First-principles data

* Si₀.₅Ge₀.₅(100)-(2×1) with one H per dimer atom, etch step (*Si)SiH3 + H(g) → *Si• + SiH4(g) (H• breaking the last Si-Si back bond; once the site has reacted with 2 H2), one Si at the site starts with bonds of 1.49, 1.49 and 1.49 Å to H and 2.35 Å to another Si, simulation cell of 1.22 nm²: r2SCAN+rVV10 (remark: one random arrangement of the alloy) zero-point correction to the reaction energy (from the separated reactants to the separated products) 0.14 eV
* Si(110), with one H on each top Si atom, etch step (*Si)SiF3 + F(g) → *Si• + SiF4(g) (F• breaking the last Si-Si back bond; once the site has reacted with 2 HF), 1.25 nm² cell: r2SCAN+rVV10 zero-point correction to the reaction energy (from the separated reactants to the separated products) 0.05 eV